First-principles data

isolated neutral Tc–Te diatomic system, energies in the center-of-mass system, collision at zero impact parameter, lowest state found / scalar-relativistic ωB97M-V (remark: not checked against measurements) / apsis of the collision at 1000 eV 0.709 angstrom / apsis of the collision at 3000 eV 0.510 angstrom
isolated neutral Ar–Cs diatomic system, energies in the center-of-mass system, collision at zero impact parameter, lowest state found / scalar-relativistic PBE0 (remark: not checked against measurements) / apsis of the collision at 1 eV 2.641 angstrom / apsis of the collision at 3 eV 2.306 angstrom / apsis of the collision at 10 eV 1.923 angstrom / apsis of the collision at 30 eV 1.561 angstrom / apsis of the collision at 100 eV 1.186 angstrom / apsis of the collision at 300 eV 0.875 angstrom
an isolated pair of neutral Ti and As atoms, lowest electronic state found, head-on collision, by centre-of-mass energy / scalar-relativistic CCSD(T) (remark: not checked against measurements) / apsis of the collision at 100 eV 1.020 angstrom / apsis of the collision at 300 eV 0.772 angstrom / apsis of the collision at 1000 eV 0.535 angstrom / apsis of the collision at 3000 eV 0.3736 angstrom
isolated neutral Zr–Lu diatomic system, energies in the center-of-mass system, collision at zero impact parameter, lowest state found / scalar-relativistic ωB97M-V (remark: not checked against measurements) / apsis of the collision at 1 eV 2.028 angstrom / apsis of the collision at 3 eV 1.888 angstrom / apsis of the collision at 10 eV 1.670 angstrom / apsis of the collision at 30 eV 1.439 angstrom / apsis of the collision at 100 eV 1.166 angstrom / apsis of the collision at 300 eV 0.931 angstrom
an isolated pair of neutral Cu and Tc atoms, lowest electronic state found, head-on collision, by centre-of-mass energy / scalar-relativistic LDA (remark: not checked against measurements) / apsis of the collision at 1 eV 1.726 angstrom / apsis of the collision at 3 eV 1.648 angstrom / apsis of the collision at 10 eV 1.485 angstrom / apsis of the collision at 30 eV 1.274 angstrom / apsis of the collision at 100 eV 1.031 angstrom / apsis of the collision at 300 eV 0.812 angstrom
isolated neutral Ge–Mo diatomic system, energies in the center-of-mass system, collision at zero impact parameter, lowest state found / scalar-relativistic CCSD(T) (remark: not checked against measurements) / apsis of the collision at 1 eV 1.857 angstrom / apsis of the collision at 3 eV 1.761 angstrom / apsis of the collision at 10 eV 1.584 angstrom / apsis of the collision at 30 eV 1.368 angstrom / apsis of the collision at 100 eV 1.094 angstrom / apsis of the collision at 300 eV 0.846 angstrom
isolated neutral N–Kr diatomic system, energies in the center-of-mass system, collision at zero impact parameter, lowest state found / scalar-relativistic PBE0 (remark: not checked against measurements) / apsis of the collision at 1000 eV 0.404 angstrom / apsis of the collision at 3000 eV 0.2562 angstrom
isolated neutral Mg–Cd diatomic system, energies in the center-of-mass system, collision at zero impact parameter, lowest state found / scalar-relativistic MP2 (remark: not checked against measurements) / apsis of the collision at 1000 eV 0.518 angstrom / apsis of the collision at 3000 eV 0.3471 angstrom